TbCoSn2 (P2_1/m) by DFT (r2SCAN) => bulk modulus 80 GPa
Ti5P3(11-22) slab (P6_3/mcm) by DFT (r2SCAN) => surface energy 1.70 J/m2
C16H10N2 (P2_1/c) by G0W0 from r2SCAN, before the exciton => computed band gap by G0W0, before the exciton 3.63 eV
Sr2Rh5B4 (Fmmm), (133) surface by DFT (r2SCAN) => work function 3.44 eV
LaBi2O4Cl (P4/mmm) by DD-r2SCANH with spin-orbit coupling => excess of the least direct gap over the band gap by DD-r2SCANH 0.56 eV
Sc2Au2Sn(111) slab (P4/mbm) by DFT (r2SCAN) => surface energy 1.20 J/m2
Ca2AlCrO5(010) slab (Ima2) by DFT (r2SCAN) => surface energy 1.62 J/m2
CsSbO2 (C2/c) by DFT (r2SCAN) => bulk modulus 24 GPa
Sr2Rh2Si (C2/c) by DFT (r2SCAN) => energy given off on taking up N2 3.66 eV per molecule, mass that the first step takes up as N2 0.9 %
MgAlON (Pca2_1) by DFT (r2SCAN) => formation energy -2.22 eV/atom
La2NiIrO6 (P2_1/c) by r2SCAN+U => volume 12.4 Å³/atom
Hg4Se3S (Pmn2_1) by r2SCAN+rVV10 => formation energy -0.22 eV/atom
PdSeS (P212121) by QSGW => computed band gap 0.58 eV [measured: PdSeS (PdS2 type): band gap = 0.65 eV]
CsCdBr3 (P63/mmc) by r2SCAN+U => density 4.56 g/cm³, energy above competing phases -18 meV/atom [measured: density = 4.77 g/cm³ (hexagonal)]
Hf3ZnO (Cmcm) by DFT (r2SCAN) => shear modulus 89 GPa, Young's modulus 226 GPa
CaBi2O5 (Pbca) by hybrid DFT (HSE06) => computed band gap 1.67 eV